gas-phase reaction Pt(MeCp)Me3 + HF → PtMe3F + MeCpH
functional: CCSD(T)//PBE0-D3(BJ)
remark: not checked against measurements; the saddle lies below the separated products; the barrier from the reactants' complex may be much higher
single-step enthalpy of the transition state relative to separated reactants at 298 K: 74.4 kJ mol⁻¹

gas-phase reaction SiCl3(CH2CH2CH3) + HOSiH2OSiH2OH → SiCl2(CH2CH2CH3)(OSiH2OSiH2OH) + HCl, second reactant: a molecular model of a pair of neighbouring silanols; surface modeled: silica
functional: PBE0-D3(BJ)//ωB97X-D3(BJ)
remark: not checked against measurements; a proton relay through the neighboring OH wasn't searched, and can be far lower; part of the path wasn't followed, so the barrier may be higher
enthalpic barrier at 298 K from infinitely separated reactants along the singlet reaction path: 48.0 kJ mol⁻¹

SiH(CH3)3 + SiH4 → CH3SiH(CH3)SiH3 + CH4 (silylation, gas phase)
functional: PW6B95-D3(BJ)//ωB97X-D3(BJ)
remark: not checked against measurements
enthalpic barrier at 298 K from infinitely separated reactants along the singlet reaction path: 306.0 kJ mol⁻¹

gas-phase reaction Cd(NEtMe)2 → Cd(NHMe)(NEtMe) + C2H4
functional: CCSD(T)//PBE0-D3(BJ)
remark: not checked against measurements; a lower saddle may have been missed
enthalpy of activation at 298 K (one step): 247.7 kJ mol⁻¹